Simulation summary

When Y6Au5Zn in Cmmm is calculated with r²SCAN, the per-atom electron population of the occupied Y(4d) states is 2.2, the centroid of the occupied Y 4d PDOS (EF = 0) is -2.48 eV, the per-atom electron population of the occupied Au(5d) states is 9.6, the centroid of the occupied Au 5d PDOS (EF = 0) is -5.08 eV, the per-atom electron population of the occupied Zn(3d) states is 9.9 and the centroid of the occupied Zn 3d PDOS (EF = 0) is -7.29 eV. When TaPt2Se3 in P21/m is calculated with r2SCAN+rVV10, the per-atom electron population of the occupied Pt(5d) states is 8.8, the centroid of the occupied Pt 5d PDOS (EF = 0) is -3.56 eV, the per-atom electron population of the occupied Ta(5d) states is 3.9, the centroid of the occupied Ta 5d PDOS (EF = 0) is -3.48 eV, the per-atom electron population of the occupied Se(4p) states is 4.3 and the centroid of the occupied Se 4p PDOS (EF = 0) is -3.77 eV.